With PBEsol, we obtain for erbium-doped TiO2 anatase (2 Er in place of titanium and 1 vacant oxygen site in 8 formula units) (most stable of the configurations tested, unstressed, P1 space group, axes in the ideal anatase setting with a ≤ b) (remark: not checked against measurements; the anatase cell is probably only metastable; the anatase cell is partly reconstructed; an anion lies between two sites, so this means little; includes local shifts around the defects) a mean polar displacement of Ti along a of 0.043 Å, a mean polar displacement of Ti along b of 0.001 Å, a mean polar displacement of Ti along c of 0.056 Å and an ionic polarization from formal charges of 13.8 μC/cm².
Calculations on Ca-doped Sr4Ti3O10 (Ruddlesden-Popper phase, 4 Sr replaced per 2 formula units) (lowest arrangement found, stress-free, space group Aea2, the ideal Ruddlesden-Popper cell's axes a ≤ b) with LDA (remark: not checked against measurements; the Ruddlesden-Popper cell can't hold tilts that may lower it; includes local shifts around the defects) yield a mean polar displacement of Ti along a of 0.045 Å, a mean polar displacement of Ti along b of 0.045 Å and a mean polar displacement of Ti along c of 0.000 Å.
With LDA, we obtain for rutile TiO2 with 1 Ti replaced by Lu and 1 by Ta in a supercell of 8 formula units (lowest-energy configuration found, relaxed to zero stress, space group Cm, parent rutile axes with a ≤ b) (remark: not checked against measurements; undoped rutile TiO2 comes out much too soft; includes local shifts around the defects) a mean polar displacement of Ti along a of 0.024 Å, a mean polar displacement of Ti along b of 0.024 Å and a mean polar displacement of Ti along c of 0.005 Å.
Calculations on perovskite (SrTiO3)_4 containing 1 substitutional Hf at Ti positions ((001) layer biaxially strained by -2%, P4 space group, pseudocubic a axis no longer than b) with LDA (remark: not checked against measurements; for one orientation of the dopants; omits the quantum motion that keeps real SrTiO3 non-polar; includes local shifts around the defects) yield a mean polar displacement of Ti along a of 0.000 Å, a mean polar displacement of Ti along b of 0.000 Å and a mean polar displacement of Ti along c of 0.089 Å.
With PBEsol, we obtain for a (110)-oriented TiO2/GeO2 superlattice in the rutile structure (1 and 1 cation planes in turn, stress-free, space group Pmm2, the ideal rutile cell's axes a ≤ b) (remark: not checked against measurements; functionals disagree on whether it's polar; undoped rutile TiO2 comes out much too soft) a mean polar displacement of Ti along a of 0.000 Å, a mean polar displacement of Ti along b of 0.000 Å and a mean polar displacement of Ti along c of 0.033 Å.
With r²SCAN+rVV10, we obtain for the 4-formula-unit perovskite SrTiO3 cell containing 2 Y in place of Ti and 1 vacant O site (Pm-symmetry configuration, lowest in energy of those found, stress σ = 0, pseudocubic directions with c ≥ b ≥ a) (remark: not checked against measurements; omits the quantum motion that keeps real SrTiO3 non-polar; includes local shifts around the defects) a mean polar displacement of Ti along a of 0.030 Å, a mean polar displacement of Ti along b of 0.056 Å, a mean polar displacement of Ti along c of 0.000 Å and an ionic polarization from formal charges of 2.3 μC/cm².